rhombohedral YNi3 (space group #166) / r2SCAN meta-GGA / net spin moment 0.2 μB/atom [expt.: saturation moment per atom = 0.04 μB]
Mn2FeF6 (space group Pnnm) / r2SCAN+U / ρ 4.01 g/cm^3
monoclinic AuO (space group #12) / HSE06 hybrid DFT / computed smallest direct band-gap energy E_g,dir 1.35 eV
orthorhombic K2Ag2HfS4 (space group #21) / r2SCAN+rVV10 / formation energy from the elements -1.2 eV per atom
BeIn2Te4 (space group I-4) / optB88-vdW / ρ 5.49 g/cm^3
orthorhombic YScF6 (space group #74) / DFT (PBE) / computed band gap 6.8 eV
cubic EuH3 (space group #225) / r2SCAN meta-GGA / largest local moment 6.26 μ_B / net magnetization 0.00 T / magnitude of the spin polarization at the Fermi level 0.0 % / energy of the lowest non-ferromagnetic order relative to the ferromagnetic state -5 meV per magnetic atom
Th2S3-type Ti2O3 (space group Pnma) / DFT (PBE) / formation energy from the elements -2.9 eV per atom [expt.: Ti2O3 (R-3c): formation enthalpy = -1521.9 kJ/mol]